Calculated properties

Formula & Space group & System & Theory & Remark & Result \\
\hline
Ga3AlN3P & Ima2 & - & HSE12 & doubtful: it includes the strain energy of another functional's geometry & energy relative to the R3m order 19.35 meV/atom \\
ordered Mo$_{0.75}$W$_{0.25}$Se$_{2}$ & #8 & - & MACE-MPA-0+D3(BJ) (machine-learned potential) & - & energy relative to the R3m order 0.108 meV/atom \\
Mo$_{2}$RuNiSi$_{2}$ & #216 & - & SOGGA11 & doubtful: it includes the strain energy of another functional's geometry & energy relative to the R3m order -2.010 meV/atom \\
Rb4BeAsP & Cm & - & MS1 & doubtful: it includes the strain energy of another functional's geometry & energy relative to the R3m order -0.642 meV/atom \\
ZrTaCoNi$_{3}$ & #8 & Cm site ordering, fraction of unlike pairs = 33% & EAM (force field) & - & energy relative to the R3m order -0.133 meV/atom \\
Cs$_{5}$AuAsP & #166 & R-3m site ordering, fraction of unlike pairs = 0% & LDA & doubtful: it includes the strain energy of another functional's geometry & energy relative to the R3m order 1.230 meV/atom \\
Rb3TaSeTe3 & Cm & Cm order with 47% unlike pairs & GGA-PBEsol & doubtful: the cells may differ in a second way, such as a distortion that only some of them made, so their differences needn't come from the stated change & energy relative to the R3m order -0.520 meV/atom \\
Be$_{3}$ZnTe$_{3}$S & #160 & Cm site ordering, fraction of unlike pairs = 50% & HSE & - & energy relative to the R3m order -0.008 meV/atom \\
BeZn3TeS3 & Imm2 & Cm order with 42% unlike pairs & HSE & doubtful: it includes the strain energy of another functional's geometry & energy relative to the R3m order 10.28 meV/atom \\
KNa$_{2}$Au$_{3}$AsP & #1 & - & HSE & doubtful: it includes the strain energy of another functional's geometry & energy relative to the R3m order 0.661 meV/atom \\
silver indium selenide & #1 & - & r²SCAN & doubtful: it includes the strain energy of another functional's geometry & energy relative to the R3m order -31.39 meV/atom \\
SrLaAsSe & #10 & - & HSE & - & energy relative to the R3m order 19.54 meV/atom \\
Bi$_{3}$InSe$_{6}$ & #166 & R-3m site ordering, fraction of unlike pairs = 17% & MACE-MPA-0 (machine-learned potential) & doubtful: it includes the strain energy of another functional's geometry & energy relative to the R3m order -0.043 meV/atom \\
BaCaSeTe & #10 & Pm site ordering, fraction of unlike pairs = 67% & GGA-PBEsol & - & energy relative to the R3m order 24.56 meV/atom \\
WMoO6 & P3m1 & P3m1 order with 33% unlike pairs & r²SCAN & - & energy relative to the R3m order -0.730 meV/atom \\
HgZnSe2 & Cm & Pm order with 50% unlike pairs & vdW-DF-cx & doubtful: it includes the strain energy of another functional's geometry & energy relative to the R3m order 0.007 meV/atom \\
Hg$_{2}$Cd$_{2}$S$_{2}$TeSe & #1 & - & r²SCAN & - & energy relative to the R3m order -8.108 meV/atom \\
Rb3NbSe3Te & Cc & - & GGA-PBEsol & - & energy relative to the R3m order 1.870 meV/atom; hole mass (harmonic mean over directions) 1.700 m_e \\
PbGe$_{3}$Te$_{4}$ & #6 & - & GGA-PBEsol & - & energy relative to the R3m order -22.61 meV/atom \\
TaRuCu$_{3}$Pt & #9 & - & HISS & doubtful: it includes the strain energy of another functional's geometry & energy relative to the R3m order -10.54 meV/atom \\
Ca3Ni7SiGe & R-3m & R-3m order with 100% unlike pairs & HSE & doubtful: it includes the strain energy of another functional's geometry & energy relative to the R3m order 0.026 meV/atom \\